Task: estimate the HSE06 on r2SCAN geometries result for the recoil ejection of H2O from the surface of initially bare amorphous InGaZnO4, then modified (added HF: 7.7 per nm²) (kick along the outward normal to the group H2O as a whole, which has 1 O-Zn bond to the surface and whose O lies 0.65 Å below the highest atom, 1.16 nm² cell at 0 K) (remark: not checked against measurements; a learned potential made the glass).
Answer: single-point removal energy of neutral H<sub>2</sub>O with no geometry optimization 1.50 eV

Task: estimate the HSE06 ΔSCF on r2SCAN+rVV10 geometries result for a surface O atom (bonded to 2 Hf; accepting an H bond from N; 0.7 Å below the adsorbate-free surface's top heavy atom) beside reacted Ta(NtBu)(NEt2)3 (turned into C16H40N4Ta (with H from the slab, on O)) on hydroxylated (-111) surface of monoclinic HfO<sub>2</sub> with 2.3 terminal and 2.3 bridging OH groups per nm² (coverage 0.57 per nm²) (remark: its lab check passed, but had no case like this; other products may be lower).
Answer: BE(O 1s) relative to E<sub>vac</sub> of the surface prior to adsorption (single-line experimental calibration) 534.03 eV and ΔE<sub>B</sub>(O 1s) relative to the substrate line -1.16 eV